Computed values

We ran r2SCAN meta-GGA on Ca9In2O12 (calcium indium oxide) in P1, triclinic and found that its ρ_calc is 4.05 g/cm^3 and its cohesive energy E_c is 5.38 eV atom⁻¹.

When TiGe (titanium germanide) in Pnma, orthorhombic is calculated with r2SCAN meta-GGA, the ρ_calc is 6.26 g/cm^3, the decomposition energy (negative if stable) is 39 meV/atom, the cohesive energy E_c is 4.90 eV atom⁻¹ and the density of states at the Fermi level is 0.32 per eV per atom. In experiments on TiGe (orthorhombic, Pmm2), the density is 5.86 g/cm³.

When Ra5Hg3Sb (radium mercury antimonide) in I4/mmm, tetragonal is calculated with r2SCAN+D4, the ρ_calc is 8.10 g/cm^3, the decomposition energy (negative if stable) is 56 meV/atom and the density of states at the Fermi level is 0.54 per eV per atom.

We ran r2SCAN meta-GGA on K2La8O8Te5 in I4/mmm, tetragonal and found that its ρ_calc is 5.91 g/cm^3, its decomposition energy (negative if stable) is 39 meV/atom and its cohesive energy E_c is 5.92 eV atom⁻¹.

We ran r2SCAN meta-GGA on Li2Ga2TiGeO8 in P212121, orthorhombic and found that its ρ_calc is 4.82 g/cm^3, its decomposition energy (negative if stable) is 38 meV/atom and its cohesive energy E_c is 5.22 eV atom⁻¹.

We ran r2SCAN meta-GGA on intermetallic Lu3Y3Ni2 in Pmc21, orthorhombic and found that its ρ_calc is 7.49 g/cm^3, its decomposition energy (negative if stable) is 13 meV/atom, its cohesive energy E_c is 4.55 eV atom⁻¹ and its density of states at the Fermi level is 0.89 per eV per atom.

We ran r2SCAN meta-GGA on Y4Hf4N7 (yttrium hafnium nitride) in P-3m1, trigonal and found that its ρ_calc is 9.34 g/cm^3, its decomposition energy (negative if stable) is 12 meV/atom, its cohesive energy E_c is 6.87 eV atom⁻¹ and its density of states at the Fermi level is 0.24 per eV per atom.

We ran r2SCAN meta-GGA on Mo3Sb7 in Im-3m and found that its ρ_calc is 8.51 g/cm^3, its cohesive energy E_c is 3.47 eV atom⁻¹ and its density of states at the Fermi level is 0.899 per eV per atom.

When TiNb4Si2Sb in C2/m, monoclinic is calculated with r2SCAN meta-GGA, the ρ_calc is 7.30 g/cm^3, the cohesive energy E_c is 5.95 eV atom⁻¹ and the density of states at the Fermi level is 0.503 per eV per atom.

We ran r2SCAN+D4 on Zr2GeTe2 in P-3c1 and found that its ρ_calc is 6.19 g/cm^3, its decomposition energy (negative if stable) is 36 meV/atom and its density of states at the Fermi level is 0.29 per eV per atom.

When MgGa2GeN4 in Pmn21, orthorhombic is calculated with r2SCAN meta-GGA, the ρ_calc is 5.26 g/cm^3, the decomposition energy (negative if stable) is 4 meV/atom and the cohesive energy E_c is 4.49 eV atom⁻¹.

When CaIn2S4 (calcium indium sulfide) in Fddd, orthorhombic is calculated with r2SCAN+rVV10, the ρ_calc is 3.91 g/cm^3, the decomposition energy (negative if stable) is 32 meV/atom and the cohesive energy E_c is 4.06 eV atom⁻¹. Experimentally, CaIn2S4 (spinel, Fd-3m) has a density of 4.198 g/cm³ (X-ray density).

When Ag2CuO4 (silver copper oxide) in I41/a, tetragonal is calculated with r2SCAN+U+rVV10, the ρ_calc is 7.11 g/cm^3 and the decomposition energy (negative if stable) is 78 meV/atom.

When CdZn2Sn3N6 in Pc is calculated with r2SCAN+rVV10, the ρ_calc is 6.74 g/cm^3, the decomposition energy (negative if stable) is 36 meV/atom and the cohesive energy E_c is 3.73 eV atom⁻¹.

When intermetallic Ti3Mo4 in R-3m, rhombohedral is calculated with r2SCAN meta-GGA, the ρ_calc is 7.92 g/cm^3, the decomposition energy (negative if stable) is 28 meV/atom, the cohesive energy E_c is 5.33 eV atom⁻¹ and the density of states at the Fermi level is 1.19 per eV per atom.

When Ga2Mo3O12 in Pbcn is calculated with r2SCAN+U, the ρ_calc is 3.79 g/cm^3 and the decomposition energy (negative if stable) is -1 meV/atom.